r²SCAN+rVV10 run on WCl5 adsorption on clean P4_2/mnm TiO2(110), coverage 0.87 per nm², intact (remark: the gap nearly closes, so it's sensitive to the cell and method; at best metastable, as a reacted form is lower in r2SCAN+rVV10) finished: min. d(W–O), adsorbate W to surface O = 1.90 Å, largest adsorption-induced change in W-Cl bond length = 0.094 Å
vdW-DF2 run on W(NtBu)2(NMe2)2 adsorbed on W(110), with half a layer of O in threefold hollows (2×1), coverage 0.59 per nm², intact finished: min. d(W–O), adsorbate W to surface O = 2.33 Å